Compound, Theory, "R(B-O_LG) in the reactant, LG = leaving group [Å]", Total Wiberg-Mayer bond order to the leaving ligand, Relaxed stretching force constant of the bond being broken [N/m], "Q_Bader(L), L = leaving ligand, reactant geometry [e]", Unrelaxed electronic dissociation energy [kJ mol⁻¹]
the gas-phase reaction B(OH)2 → B(OH) + OH, PBE0-D3(BJ), 1.348, 1.23, 651, -0.81, 456
gas-phase reaction BMe2(OSiH3) → BMe2 + OSiH3, PBE0-D3(BJ), 1.368, 1.16, 584, -0.80, 626
gas-phase reaction B(OH)3 → B(OH)2 + OH, PBE0-D3(BJ), 1.366, 1.08, 620, -0.80, 620
the gas-phase reaction B(NMe2)(OH)2 → B(NMe2)(OH) + OH, PBE0-D3(BJ), 1.380, 1.06, 572, -0.81, 599
gas-phase reaction BF3(OH2) → BF3 + H2O, PBE0-D3(BJ), 1.777, 0.41, 41, 0.08, 95
gas-phase reaction BMe2(OPh) → BMe2 + OPh, PBE0-D3(BJ), 1.371, 1.15, 573, -0.79, 528